Simulation summary

Q: What does DFT (r2SCAN) give for Zr4TcZn3 (P4/mmm)?
A: The G is 58 GPa and the Young modulus is 151 GPa.

Q: What does DFT (r2SCAN) give for Ca2TiSnSi2O10 (P-1)?
A: The G is 67 GPa and the Young modulus is 172 GPa.

Q: What does r2SCAN+rVV10 give for Ca3LaIn4 (R-3m)?
A: The G is 22 GPa and the Young modulus is 57 GPa.

Task: estimate the r2SCAN+D4 result for C6H2F4 (P21/c).
Answer: G 4 GPa and Young modulus 11 GPa

Task: estimate the DFT (r2SCAN) result for DyAuTl2 (I4/mmm).
Answer: G 21 GPa and Young modulus 56 GPa

Task: estimate the DFT (r2SCAN) result for NaAgGa2O4 (P21).
Answer: G 31 GPa and Young modulus 84 GPa

Task: estimate the DFT (r2SCAN) result for VPtB (Cmcm).
Answer: G 96 GPa and Young modulus 257 GPa

Q: What does r2SCAN+rVV10 give for YTeSe (C2/m)?
A: The G is 17 GPa and the Young modulus is 46 GPa.